Calculated properties

We ran hybrid DFT (HSE06) on F4Ge9Se16 (#82) and found that its calculated energy band gap is 2.61 eV. We ran hybrid DFT (HSE06) on BeS2Zn (#92) and found that its calculated energy band gap is 4.60 eV. We ran r2SCANh on O31SeSn8Zn16 (#8) and found that its calculated energy band gap is 1.84 eV. We ran hybrid DFT (HSE06) on CsGa2RuO6 (Cmcm) and found that its calculated energy band gap is 2.47 eV. When Sr2GeO4 (I4/mmm) is calculated with hybrid DFT (HSE06), the calculated energy band gap is 4.60 eV. When BaO11Ta4 (#182) is calculated with hybrid DFT (HSE06), the calculated energy band gap is 5.01 eV. When O5Si2Sn (#14) is calculated with hybrid DFT (HSE06), the calculated energy band gap is 4.44 eV. When ferroelectric lithium tantalate (#161) is calculated with r2SCAN+rVV10, the calculated energy band gap is 4.34 eV. As measured, LiTaO3 (R3c) has a band gap of 4.7 eV. We ran hybrid DFT (HSE06) on silicon carbide (SiC) (#58) and found that its calculated energy band gap is 3.24 eV. In the lab, SiC (2H, P63mc) shows a band gap of 3.33 eV. When Al2As4Na2Sn (#113) is calculated with hybrid DFT (HSE06), the calculated energy band gap is 0.16 eV. We ran hybrid DFT (HSE06) on CsLa3SnTe3 (#59) and found that its calculated energy band gap is 0.15 eV. We ran hybrid DFT (HSE06) on La4O24RuW5 (#1) and found that its calculated energy band gap is 2.58 eV.